Simulation summary

a free-standing (-111) film of 5 cation layers cut from monoclinic (P21/c) HfO2, at -1.5% biaxial strain, bare; r2SCAN+rVV10 (remark: not checked against measurements); average cation Bader charge in cation layer 1 from the surface (averaged over both surfaces): 2.62 e; average cation Bader charge in cation layer 2 from the surface (averaged over both surfaces): 2.65 e; average cation Bader charge in cation layer 3 from the surface (averaged over both surfaces): 2.65 e
Si₃N₄/Si(001), N vacancy (charge 0; spin moment 1 μB; 3.3 Å into the amorphous Si3N4 from the interface; nearest its centre are Si at 1.5 Å, Si at 1.5 Å and Si at 1.8 Å) in a stack; PBEsol on HSE06 geometries (remark: atoms' shifts narrowly missed their lab check; one small model of the interface); defect-induced initial-state Si 2p binding-energy shift for one atom 3.4 Å from the defect center (higher-valued of 2 site types at that distance): 0.12 eV; change in initial-state Si 2p binding energy caused by the defect at one atom 3.5 Å from its centre: 0.13 eV; change in initial-state N 1s binding energy caused by the defect at one atom 3.7 Å from its centre: -0.12 eV
Pt(CH₃)₂···NH₃ precursor complex on the gas-phase oxidative-addition pathway to PtH(CH₃)₂(NH₂), multiplicity = 1; ωB97M-V//ωB97X-D3(BJ) (remark: not checked against measurements); enthalpy relative to the separated reactants at 298 K: -94.6 kJ mol⁻¹
O vacancy near the amorphous HfO₂/amorphous InGaZnO₄ interface, 2.7 Å from interface 1 in a-InGaZnO₄, coordinated by 1 Ga, 1 In and 1 Zn; TASK (remark: one site in one model; a metastable level in HSE06; the glass itself may hold the carrier; a lower structure may be missing; the same calculation in HSE06 missed its lab check); Fermi level above the amorphous InGaZnO₄ VBM at which charge states +2 and +1 have equal formation energy: 2.14 eV
two-atom system of uncharged Na and Pb in free space, state: lowest found, ratio: interaction energy / unscreened nuclear repulsion energy; scalar-relativistic r2SCAN (remark: not checked against measurements; lacks spin-orbit coupling, which matters here); ratio of the interatomic potential to the unscreened nuclear Coulomb repulsion at 2.6 Å: -0.000211
ZrO₂:(Ga,Ta) in the polar Pca2₁ phase, on 6.25% and 6.25% of cation sites respectively, σ = 0, one Zr₂₈Ga₂Ta₂O₆₄ SQS supercell, coherent polarization reversal with polar/spacer layer exchange; r2SCAN+rVV10 (remark: not checked against measurements); ΔE between final and initial polarization states, E_final − E_initial, with dopants kept on their original sites: 8.7 meV per formula unit; half the switched polarization along c: 48.2 μC/cm²
wurtzite Al0.83Sc0.17N with La on 2.08% of the cation sites, stress-free, one quasi-random Al39Sc8LaN48 cell; r²SCAN; static relative permittivity εr normal to c at constant strain: 9.09; static dielectric constant along c at fixed strain: 11.35
single Ru adatom at an A step (with a square microfacet) of Cu(111); GGA-PBEsol (remark: the adatom is metastable, as it's lower once it enters or rearranges the surface); total-energy difference, adatom at the base of the step minus adatom on the terrace: -1.188 eV
In-Ga-Zn oxide (amorphous, 10:1:1 metal atomic ratio), O atom (bonded to 2 In and 1 Ga; 2.97 Å from the defect) at interstitial H (charge -1; as H on metal; nearest metals In at 1.9 Å, In at 2.3 Å, In at 2.9 Å, Ga at 3.1 Å and Ga at 3.4 Å); LAK on r2SCAN geometries (remark: such values missed their lab check; a learned potential made the glass; usually not the lowest form at this charge); nuclear quadrupole coupling constant C_Q of ¹⁷O: 5.94 MHz
ZnO, Pd_Zn, total magnetic moment 2 μB for q = +2 and 3 μB for q = +1; HISS (remark: this method missed its lab check); (+2/+1) defect level above the top of the valence band: 0.30 eV; (+2/+1) defect level below the bottom of the conduction band: 3.16 eV
Cu₃AsSe₄ [#121], r2SCAN-relaxed structure; PBEsol + Boltzmann transport with a constant mean free path (remark: the same calculation in r2SCAN missed its lab check); 295 K Hall concentration (unsigned, from the mean Hall coefficient): 1.10 ×10²² cm⁻³; ratio of Hall mobility to mean free path (in nm) at 295 K: 1.47 cm² V⁻¹ s⁻¹
bare (110) face of molybdenum, tetrakis(dimethylamido)hafnium adsorbed on a full inhibitor layer of trimethoxy(propyl)silane (bound by Si(nPr)(OMe)3 → SiC5H13O2* + CH2O* + ½ H2; 2.0 per nm²), less one molecule per cell,, surface cell area 1.54 nm², p = 10 Pa; transition-state theory on r2SCAN+rVV10 (remark: not checked against measurements; with estimated vibrations); log10 θ_mol,eq (fractional, non-reactive) at 250 °C: -9.0